Computed values

Calculations on SrCa8As6 in No. 148 (at 600 K) with r2SCAN+rVV10 yield a lattice thermal conductivity κ_L in the a direction of 1.1 W/m·K, a LTC along the b-axis of 1.1 W/m·K and a c-axis phonon thermal conductivity k_ph of 1.2 W/m·K.